First-principles data

TiNb2C3 (C2/m), dilute F solute by r2SCAN => ΔH_sol(F on C site) -3.10 eV, E_sol(F_C) at the solubility limit 1.09 eV, change in supercell volume on replacing one carbon atom with fluorine 4.6 Å3
HfNb3C4 (Pm-3m), dilute F solute by r2SCAN => ΔH_sol(F on C site) -3.36 eV, E_sol(F_C) at the solubility limit 1.17 eV, change in supercell volume on replacing one carbon atom with fluorine 6.3 Å3
Hf4NbC5 (R-3m), dilute F solute by r2SCAN => ΔH_sol(F on C site) -3.37 eV, E_sol(F_C) at the solubility limit 1.23 eV, change in supercell volume on replacing one carbon atom with fluorine 4.7 Å3